compound & space group & case & functional & remark & result & measured \\
\hline
Mg5ZnS4TeSe & Pm, No. 6 & - & PET-MAD-S 1.6 (machine-learned potential) & - & arithmetic mean of the Voigt and Reuss shear moduli 20.92 GPa; Young's modulus (Voigt–Reuss–Hill average) 55.57 GPa; Voigt-Reuss-Hill Poisson ratio ν_VRH 0.328; longitudinal wave velocity of the polycrystalline aggregate 5.243 km s⁻¹; isotropic aggregate VS 2.651 km s⁻¹; Debye temperature (elastic) 305.7 K & - \\
Ca2PbCl6 & P-31c, No. 163 & - & PET-OMAD-S+D3(BJ) (machine-learned potential) & - & arithmetic mean of the Voigt and Reuss shear moduli 10.42 GPa; Young's modulus (Voigt–Reuss–Hill average) 26.80 GPa; highest Γ-point phonon frequency of the simulation cell 263.4 1/cm; E − E(P-31m order, 67% unlike pairs) -1.069 meV per atom; Voigt-Reuss-Hill Poisson ratio ν_VRH 0.286 & - \\
Y4SeS4 & C2/m, No. 12 & - & PET-MAD-S 1.6 (machine-learned potential) & - & arithmetic mean of the Voigt and Reuss shear moduli 34.89 GPa; Young's modulus (Voigt–Reuss–Hill average) 87.30 GPa; Voigt-Reuss-Hill Poisson ratio ν_VRH 0.251; longitudinal wave velocity of the polycrystalline aggregate 4.973 km s⁻¹; isotropic aggregate VS 2.868 km s⁻¹; Debye temperature (elastic) 326.5 K & - \\
Ag2Co8Ni & C2/m & - & PET-OMat-S (machine-learned potential) & - & arithmetic mean of the Voigt and Reuss shear moduli 66.14 GPa; Young's modulus (Voigt–Reuss–Hill average) 174.6 GPa; Voigt-Reuss-Hill Poisson ratio ν_VRH 0.320; longitudinal wave velocity of the polycrystalline aggregate 5.189 km s⁻¹; isotropic aggregate VS 2.669 km s⁻¹; Debye temperature (elastic) 387.3 K & - \\
ordered PbMg0.5Zn1.5S3 & Pm, No. 6 & - & PET-OMat-S (machine-learned potential) & - & arithmetic mean of the Voigt and Reuss shear moduli 20.30 GPa; Young's modulus (Voigt–Reuss–Hill average) 53.71 GPa; Voigt-Reuss-Hill Poisson ratio ν_VRH 0.323; longitudinal wave velocity of the polycrystalline aggregate 4.011 km s⁻¹; isotropic aggregate VS 2.050 km s⁻¹; Debye temperature (elastic) 238.0 K & - \\
AlGaWO6 & P-31c, No. 163 & - & PET-OMat-S+D3(BJ) (machine-learned potential) & - & arithmetic mean of the Voigt and Reuss shear moduli 105.1 GPa; Young's modulus (Voigt–Reuss–Hill average) 267.8 GPa; elastic stiffness constant C11 362.0 GPa; elastic stiffness constant C12 158.7 GPa; elastic stiffness constant C13 116.8 GPa; elastic stiffness constant C33 289.7 GPa & - \\
Y2Sc2Ge2N & I4/mmm & - & PET-OMAD-S (machine-learned potential) & - & arithmetic mean of the Voigt and Reuss shear moduli 61.97 GPa; Young's modulus (Voigt–Reuss–Hill average) 151.8 GPa; elastic stiffness constant C11 203.1 GPa; elastic stiffness constant C12 49.16 GPa; elastic stiffness constant C13 37.98 GPa; elastic stiffness constant C33 174.4 GPa & - \\
Sc3Ni2Hg & P4/mmm, No. 123 & - & PET-OMat-S (machine-learned potential) & - & arithmetic mean of the Voigt and Reuss shear moduli 42.36 GPa; Young's modulus (Voigt–Reuss–Hill average) 110.4 GPa; elastic stiffness constant C11 148.4 GPa; elastic stiffness constant C12 65.05 GPa; elastic stiffness constant C13 66.40 GPa; elastic stiffness constant C33 146.1 GPa & - \\
YSc2Si4 & Immm, No. 71 & - & PET-OMat-S (machine-learned potential) & - & arithmetic mean of the Voigt and Reuss shear moduli 60.55 GPa; Young's modulus (Voigt–Reuss–Hill average) 150.6 GPa; Voigt-Reuss-Hill Poisson ratio ν_VRH 0.244; longitudinal wave velocity of the polycrystalline aggregate 6.910 km s⁻¹; isotropic aggregate VS 4.021 km s⁻¹; Debye temperature (elastic) 502.7 K & - \\
Cs2MoF5 & P4/mmm, No. 123 & - & PET-OMat-S (machine-learned potential) & - & arithmetic mean of the Voigt and Reuss shear moduli 9.96 GPa; Young's modulus (Voigt–Reuss–Hill average) 25.53 GPa; Voigt-Reuss-Hill Poisson ratio ν_VRH 0.282; longitudinal wave velocity of the polycrystalline aggregate 2.919 km s⁻¹; isotropic aggregate VS 1.609 km s⁻¹; Debye temperature (elastic) 183.4 K & - \\
TiFePt2 & I4/mmm, No. 139 & - & PET-OMat-S (machine-learned potential) & - & arithmetic mean of the Voigt and Reuss shear moduli 97.44 GPa; Young's modulus (Voigt–Reuss–Hill average) 243.2 GPa; elastic stiffness constant C11 230.5 GPa; elastic stiffness constant C12 128.3 GPa; elastic stiffness constant C13 107.8 GPa; elastic stiffness constant C33 301.9 GPa & - \\
Co2Ag2Ni & I4mm, No. 107 & - & PET-OMat-S (machine-learned potential) & - & arithmetic mean of the Voigt and Reuss shear moduli 44.80 GPa; Young's modulus (Voigt–Reuss–Hill average) 120.7 GPa; elastic stiffness constant C11 208.2 GPa; elastic stiffness constant C12 71.44 GPa; elastic stiffness constant C13 116.2 GPa; elastic stiffness constant C33 157.2 GPa & - \\
Al4NP2As & Pm & on the lattice of Ga4NP2As & PET-OMAD-S (machine-learned potential) & - & arithmetic mean of the Voigt and Reuss shear moduli 48.60 GPa; Young's modulus (Voigt–Reuss–Hill average) 123.1 GPa; Voigt-Reuss-Hill Poisson ratio ν_VRH 0.267; longitudinal wave velocity of the polycrystalline aggregate 7.184 km s⁻¹; isotropic aggregate VS 4.052 km s⁻¹; Debye temperature (elastic) 510.6 K & - \\
CuPbF6 & P-3, No. 147 & - & SevenNet-0 (machine-learned potential) & doubtful: it relaxed to a cell whose proportions differ from the given one's by over 8% & arithmetic mean of the Voigt and Reuss shear moduli 13.90 GPa; Young's modulus (Voigt–Reuss–Hill average) 31.83 GPa; highest Γ-point phonon frequency of the simulation cell 464.0 1/cm; energy relative to the ordered R-3 structure 41.32 meV per atom; Voigt-Reuss-Hill Poisson ratio ν_VRH 0.145; longitudinal wave velocity of the polycrystalline aggregate 2.582 km s⁻¹ & - \\
CaNi4In2Sn & R-3m, No. 166 & - & PET-OMat-S (machine-learned potential) & - & arithmetic mean of the Voigt and Reuss shear moduli 20.11 GPa; Young's modulus (Voigt–Reuss–Hill average) 54.62 GPa; elastic stiffness constant C11 145.5 GPa; elastic stiffness constant C12 90.13 GPa; elastic stiffness constant C13 47.74 GPa; elastic stiffness constant C33 49.03 GPa & - \\
Zr3SnN & Cmcm, No. 63 & - & MACE-MPA-0 (machine-learned potential) & - & arithmetic mean of the Voigt and Reuss shear moduli 62.26 GPa; Young's modulus (Voigt–Reuss–Hill average) 163.1 GPa; Voigt-Reuss-Hill Poisson ratio ν_VRH 0.310; longitudinal wave velocity of the polycrystalline aggregate 5.529 km s⁻¹; isotropic aggregate VS 2.904 km s⁻¹; Debye temperature (elastic) 367.0 K & - \\
LuInSn2 & P4/nmm & - & PET-OMAD-S (machine-learned potential) & - & arithmetic mean of the Voigt and Reuss shear moduli 19.00 GPa; Young's modulus (Voigt–Reuss–Hill average) 52.02 GPa; elastic stiffness constant C11 88.42 GPa; elastic stiffness constant C12 71.25 GPa; elastic stiffness constant C13 42.80 GPa; elastic stiffness constant C33 104.8 GPa & - \\
Cs2PdF6 & Fm-3m & - & PBEsol & - & arithmetic mean of the Voigt and Reuss shear moduli 7.14 GPa; Young's modulus (Voigt–Reuss–Hill average) 18.83 GPa; elastic stiffness constant C11 26.80 GPa; elastic stiffness constant C12 12.53 GPa; elastic stiffness constant C44 7.15 GPa & - \\
Sr2Rh4NiSb3 & P-4m2 & - & MACE-MPA-0 (machine-learned potential) & - & arithmetic mean of the Voigt and Reuss shear moduli 28.32 GPa; Young's modulus (Voigt–Reuss–Hill average) 76.71 GPa; elastic stiffness constant C11 119.6 GPa; elastic stiffness constant C12 50.68 GPa; elastic stiffness constant C13 83.32 GPa; elastic stiffness constant C33 137.8 GPa & - \\
Mn4FePtCo4 & P4mm, No. 99 & - & MACE-MPA-0 (machine-learned potential) & - & arithmetic mean of the Voigt and Reuss shear moduli 77.67 GPa; Young's modulus (Voigt–Reuss–Hill average) 199.7 GPa; elastic stiffness constant C11 221.9 GPa; elastic stiffness constant C12 101.5 GPa; elastic stiffness constant C13 140.9 GPa; elastic stiffness constant C33 187.8 GPa & - \\
Nb7Si & I4/mmm, No. 139 & - & MACE-MPA-0 (machine-learned potential) & - & arithmetic mean of the Voigt and Reuss shear moduli 30.99 GPa; Young's modulus (Voigt–Reuss–Hill average) 88.20 GPa; elastic stiffness constant C11 242.8 GPa; elastic stiffness constant C12 181.0 GPa; elastic stiffness constant C13 162.5 GPa; elastic stiffness constant C33 230.2 GPa & - \\
A15 Nb & - & - & SevenNet-l3i5 (machine-learned potential) & - & arithmetic mean of the Voigt and Reuss shear moduli 14.40 GPa; Young's modulus (Voigt–Reuss–Hill average) 41.92 GPa; elastic stiffness constant C11 169.9 GPa; elastic stiffness constant C12 152.2 GPa; elastic stiffness constant C44 19.93 GPa; Voigt-Reuss-Hill Poisson ratio ν_VRH 0.456 & Nb (Im-3m): Poisson's ratio = 0.38 (annealed); Nb (bcc, Im-3m): shear modulus = 37.5 GPa (polycrystal, 298 K, commercial purity), Young's modulus = 104 GPa \\
Ag2InSn & P21/m, No. 11 & - & MACE-MPA-0 (machine-learned potential) & doubtful: it relaxed to a cell whose proportions differ from the given one's by over 8% & arithmetic mean of the Voigt and Reuss shear moduli 6.97 GPa; Young's modulus (Voigt–Reuss–Hill average) 19.98 GPa; Voigt-Reuss-Hill Poisson ratio ν_VRH 0.434; longitudinal wave velocity of the polycrystalline aggregate 2.658 km s⁻¹; isotropic aggregate VS 0.909 km s⁻¹; Debye temperature (elastic) 109.6 K & - \\
Ca3SiO5 & I4/mcm, No. 140 & - & MACE-MPA-0 (machine-learned potential) & - & arithmetic mean of the Voigt and Reuss shear moduli 57.77 GPa; Young's modulus (Voigt–Reuss–Hill average) 144.2 GPa; elastic stiffness constant C11 153.4 GPa; elastic stiffness constant C12 47.53 GPa; elastic stiffness constant C13 69.03 GPa; elastic stiffness constant C33 193.5 GPa & Ca3SiO5 (phase not stated): Young's modulus = 135 GPa \\